DFT results

compound	case	theory	remark	result
hydroxylated β-Ga2O3(010), with 5.8 terminal OH and 5.8 bridging OH per nm²	C atom (in CH3O3S; bonded to 3 H and S) of the adsorbed product of the step OH* + MeSO3H → O3SMe* + H2O, coverage 0.73 per nm²	r²SCAN+rVV10	the product may have lower forms	bond length C-H 1.09 Å; bond length C-S 1.76 Å; height above the adsorbate-free surface's top heavy atom 2.0 Å
amorphous indium gallium zinc oxide with an atomic ratio of In:Ga:Zn = 5:1:6	O atom (bonded to 2 In and 2 Zn; 2.85 Å from the defect) (the higher in coupling of 2 such) at an O vacancy with one H 2.4 Å away (charge -1; as H on metal; the missing O was bonded to 1 In and 2 Zn; the metals nearest to the vacant site are Zn at 1.5 Å, Zn at 1.6 Å, In at 2.4 Å, Zn at 2.8 Å and Zn at 2.9 Å)	LAK on r²SCAN geometries	such values missed their lab check; a learned potential made the glass; it may ionize in a larger cell; metals trap two of the electrons, and in HSE06 such forms are almost never as stable as charge +1; the sign means little, as η is near 1	quadrupole coupling C_Q of ¹⁷O -3.37 MHz